According to DFT (r2SCAN), the (50-51) twin boundary in WC-type MoP (remark: not checked against measurements) has a work of separation of the perfect crystal along the grain boundary planes of 5.29 J/m².
According to PBEsol on r²SCAN+rVV10 geometries, rutile-structured TiO2 with 2 lutetium substituted for titanium and 1 missing oxygen atom per 8 formula units (lowest-energy atomic arrangement found, Imm2 after optimization at zero stress, referred to ideal rutile axes a ≤ b) (remark: this method missed its lab check) has a high-frequency dielectric constant along a of 5.45, an electronic dielectric constant ε_∞ along b of 5.45 and an optical permittivity ε_∞ along c of 6.00.
According to optB88-vdW//rev-vdW-DF2, splitting of chemisorbed Al(C2H5)3I into adsorbed Al(C2H5)3 and an iodine adatom on Al-terminated θ-CuAl2(001) (remark: this method puts whole depositions too far uphill) has a surface reaction energy ΔE, each adsorbate in its own cell of -0.05 eV.
At the HISS level, a Si dangling orbital (•Si≡Ge2O) in the near-interface region of HfO2/SiO2 on (001)-oriented Si0.75Ge0.25 strained to the Si lattice (0.4 Å into the Si0.75Ge0.25 from interface 4, the lower (001) face of Si0.75Ge0.25 against SiO2, total charge 0, reaction: Si• + NH3 → Si-NH2 + H) (remark: one path at one site in one model; the bonds that change differ from those named; the released atom ends up bonded, not free; a doubtful saddle; no saddle lies above both ends; not checked against measurements) shows a ΔE_TS vs. DB⁰ + NH3(g) of 0.26 eV.
At the r²SCAN with a full core hole level, an O atom (of a hydroxyl; neighbours Zn at 2.02 Å (which has 4 O), In at 2.13 Å (5 O), In at 2.52 Å (6 O); H at 1.014 Å; 1.01 Å from the defect) at interstitial H (charge +1; as a hydroxyl; nearest metals Zn at 2.5 Å, In at 2.5 Å, Ga at 2.6 Å, Zn at 2.7 Å and Zn at 3.0 Å) in amorphous In-Ga-Zn-O (In:Ga:Zn = 5:1:6) (remark: such values missed their lab check; a learned potential made the glass; includes a lasting rearrangement of the glass) shows a ΔE_onset (O K-edge XAS, relative to the same atom without the defect) of 1.91 eV and a change in oxygen K-edge X-ray absorption centroid energy from that of the same atom without the defect of 1.12 eV.
At the DD-PBE0 on HSE06 geometries level, Ge on the Al site in α-Al2O3 (charge 0, spin 1/2, about C3 symmetry, nucleus: Al with 6 O at 1.84 to 1.99 Å, 3.46 Å from the atom with the most spin, mean of 3 alike) (remark: this charge is never the stable one) shows a ²⁷Al C_Q of -3.23 MHz and a spin density integrated over the atom's Voronoi cell of 0.002 electrons.
According to optB88-vdW//rev-vdW-DF2, the reaction of adsorbed TiH(CH3)Cl2 with adsorbed H to form adsorbed Ti(CH3)Cl2 and adsorbed H2 on the Al-terminated (110) facet of Al3Ti (remark: the same calculation in rev-vdW-DF2 missed its lab check; the saddle is only one stage's, and another may be higher; DFT didn't follow the whole path) has a reaction barrier referenced to the separately adsorbed reactants of 0.96 eV.
At the PBE0-D3(BJ) level, the gas-phase reaction Ge(NEt2)4 → Ge(NHEt)(NEt2)3 + C2H4 (remark: not checked against measurements) shows a ΔH_298K for the reaction of 84.5 kJ/mol and a reaction entropy change at 298 K, 1 bar of 181 J/(mol K).
According to r²SCAN on r²SCAN+rVV10 geometries, a C atom (in C12H13Ru; bonded to H, 2 C and Ru, and to Ru of the surface) of reacted (benzene)(1,3-cyclohexadiene)ruthenium (split into C12H13Ru (on Al and Ru) and H (on Ru)) on RuAl(110) (clean surface) (surface coverage 1.00 nm⁻²) (remark: other products may be lower) has a Bader atomic charge q(C) in the electronic ground state of -0.34 e, a q_Bader(C) with the core hole (hole charge included) of -1.22 e and a Bader electrons gained by the adsorbate upon core-hole creation (overestimates the charge transfer) of 0.87.
According to r²SCAN+rVV10, the band of the Hf-Cl stretch of Cl bonded to Hf (mixed with the torsion of OH bonded to Si; one mode per cell) at the reacting site after the step O-H* + HfCl4 → O-HfCl3* + HCl on amorphous SiO2 with 4.1 OH per nm² (1.5 nm² cell) (remark: one small patch, and a learned potential made the glass; the product may have lower forms) has an average length of the stretching bonds of 2.306 Å, an interatomic force constant along the bond axis, from the Cartesian Hessian of 16.0 eV/Å² and a share of the assigned vibration in the band of 76 %.
At the PBEsol (partly with r²SCAN force constants) + T-matrix and Boltzmann transport level, C on O's site in β-Ga2O3 [C2/m] (threefold (two tetrahedral Ga neighbors) O site, charge +4, C relaxed off the site, like an interstitial beside a vacancy, no free-carrier scattering, 1e20 defects/cm³, averaged over directions) (remark: the same calculation in r2SCAN missed its lab check on dopants that give free carriers; the defect's scattering is probably a little low; rough, as an atom is too loosely held to be harmonic) shows a lattice thermal conductivity κ_L at 200 K of 10.6 W/m-K, a lattice thermal conductivity κ_L at 400 K of 6.80 W/m-K and a lattice thermal conductivity κ_L at 600 K of 5.18 W/m-K.
According to DFT (r2SCAN), C on the P site in zinc-blende BP (in the q = -1 charge state) has a C displacement from the ideal lattice site of 0.00 Å.